Calculated properties

Calculations on H2 adsorbed on a full inhibitor layer of CF3COOH (bound by CF3COOH + NH2* → C2O2F3* + NH3; 3.4 per nm²) on amorphous Si3N4 surface with 4.3 NH2 nm⁻² and 4.3 NH nm⁻² (1.16 nm² of surface per supercell) with r2SCAN+rVV10 (remark: one patch of a glass that a learned potential made; the slab has a lower form) yield a shift in the slab cell's dipole moment caused by adsorption (positive end towards vacuum counted as positive) of 0.01 e Å, a ZPE correction to E_ads of 0.05 eV and an adsorption entropy ΔS_ads at 250 °C and 1 bar, harmonic approximation of -69 J/(mol K).